Simulation summary

- CdGaF6 (No. 148): vdW-DF2 theoretical band gap 0.00 eV
- Nb4S3Se5 (No. 156), +2.4% axial strain in the [1-100] direction: r2SCAN+rVV10 density of states within about 0.4 eV of the Fermi level 0.706 states/eV per atom